{"compound": "VMn2", "space_group": "I4/mmm, tetragonal", "method": "optB88-vdW", "enthalpy of formation [eV per atom]": -0.1}
{"compound": "As2OSe2", "space_group": "C2/m, monoclinic", "method": "MACE-MPA-0+D3(BJ) (machine-learned potential)", "enthalpy of formation [eV per atom]": -0.4}